With r²SCAN-D4//ωB97X-D3(BJ), we obtain for the gas-phase ion-pair formation e⁻ + AlCl2(hfac) → AlCl(hfac)⁺ + Cl⁻ + e⁻ (hfac: hexafluoroacetylacetonato) (remark: not checked against measurements) a thermochemical threshold at 0 K of 8.31 eV.
With B2GP-PLYP-D3(BJ)//ωB97X-D3(BJ), we obtain for the gas-phase dissociative ionization e⁻ + Ti(OMe) → Ti + OCH3⁺ (rearranged) + 2 e⁻ (remark: not checked against measurements; a ground state's spin is unsure) a thermochemical threshold at 0 K of 11.02 eV.
Calculations on the reaction O-H* + HfCp2Me2 → O-Hf(C5H5)Me2* + CpH (HfCp2Me2 = bis(cyclopentadienyl)dimethylhafnium) at a full inhibitor layer of acetylacetone (enol) (bound by Hacac + OH* → C5H7O2* + H2O; 3.3 per nm²), less one molecule per cell, on amorphous HfO₂ surface bearing 6.7 OH groups per nm² (surface cell area 1.19 nm², p = 10 Pa) with transition-state theory on optB88-vdW//r²SCAN+rVV10 (remark: not checked against measurements; from a constrained structure, not a true saddle; one patch of a glass that a learned potential made; with estimated vibrations) yield a decadic logarithm of the rate coefficient in s⁻¹ for reaction out of the adsorbed state at 250 °C of -27.5.
Calculations on LuB₂C₂ [P4/mbm] (cell and coordinates from the r²SCAN meta-GGA) with r²SCAN with spin–orbit coupling + Boltzmann transport with a constant mean free path (remark: not checked against measurements) yield a three-axis-averaged transverse orbital Δρ/ρ(0) at Bℓ = 100 T nm (ℓ the mean free path) of 2.2 %, a three-axis-averaged transverse orbital Δρ/ρ(0) at Bℓ = 1000 T nm (ℓ the mean free path) of 39 %, a relative resistivity change from orbital motion in a longitudinal magnetic field, averaged over three axes at Bℓ = 100 T nm of 0.29 % and a relative resistivity change from orbital motion in a longitudinal magnetic field, averaged over three axes at Bℓ = 1000 T nm of 6.2 %.
With r2SCAN, we obtain for an O atom (bonded to 1 Ga and 2 Zn; 3.71 Å from the defect) at interstitial H (charge +1; as a hydroxyl; nearest metals Ga at 2.4 Å, Zn at 2.5 Å, Zn at 2.7 Å, Zn at 2.7 Å and Zn at 3.2 Å) in underdense amorphous InGaZnO₄ of density 4.75 g/cm³ (remark: such values missed their lab check; a learned potential made the glass) a ¹⁷O C_Q of 5.50 MHz and an electric field gradient asymmetry parameter of 0.47.
Calculations on Pd dissolved in RuAl [Pm3̄m] (chemical-potential range limited by precipitation of the pure elements or by vacancies forming spontaneously, without other compounds as competing phases) with RPBE on r²SCAN geometries (remark: the same calculation in r2SCAN missed its lab check) yield a Q (V_Ru mechanism, equilibrium, Ru-rich, from the most stable site) of 3.67 eV and an equilibrium activation energy for diffusion by the Ru vacancy mechanism, relative to its most stable site (Al-rich limit) of 2.40 eV.
With r²SCAN ΔSCF on r²SCAN+rVV10 geometries, we obtain for a C atom (bonded to 3 H and C; one of 8 alike) of intact adsorbed Ti(OiPr)4 on hydroxylated α-Al₂O₃(0001) slab carrying 15.3 bridging OH groups per square nanometer of surface (surface concentration Γ = 0.73 nm⁻²) (remark: not checked against measurements) a core-level C 1s binding-energy shift (relative to C bonded to 3 H and C in gaseous Ti(OiPr)4) of -0.60 eV, an initial-state part of the C 1s shift (relative to C bonded to 3 H and C in gaseous Ti(OiPr)4) of 0.19 eV and a final-state (screening) part of the C 1s shift (relative to C bonded to 3 H and C in gaseous Ti(OiPr)4) of -0.79 eV.
With PBEsol, we obtain for monoclinic (P21/c) HfO2 with Zr on 75% of the cation sites, with the dopants filling adjacent cation planes in turn, normal to the polar phase's a axis (stress-free, Zr24Hf8O64 cell) (remark: not checked against measurements) a ⟨ε_∞⟩ of 5.22.